HSE06 run on Zn2VN3 (Cmc21, no. 36), Zn(V) finished: transition level above valence band (+3/+2) = 0.50 eV, transition level below conduction band (+3/+2) = 1.85 eV, transition level above valence band (+2/+1) = 1.14 eV, transition level below conduction band (+2/+1) = 1.20 eV, transition level above valence band (-2/-3) = 1.89 eV, transition level below conduction band (-2/-3) = 0.45 eV
DD-RSH-CAM run on ZrS3 (Cmcm, no. 63), F(S), 4c (0, 0.72, 0.25) finished: transition level above valence band (+1/-1) = 1.80 eV, transition level below conduction band (+1/-1) = 0.30 eV
r2SCAN with HSE06 band edges run on Li6NBr3 (Ibca, no. 73), Br(i) finished: transition level above valence band (+1/0) = 1.07 eV, transition level below conduction band (+1/0) = 2.41 eV, transition level above valence band (0/-1) = 1.22 eV, transition level below conduction band (0/-1) = 2.27 eV
r2SCAN+rVV10 with HSE06 band edges run on Tl2HfSe3 (P21/m), interstitial Hf (remark: further charges may be stable) finished: transition level above valence band (+4/+3) = 0.11 eV, transition level below conduction band (+4/+3) = 0.92 eV, transition level above valence band (+3/+2) = 0.37 eV, transition level below conduction band (+3/+2) = 0.65 eV, transition level above valence band (+2/+1) = 0.91 eV, transition level below conduction band (+2/+1) = 0.12 eV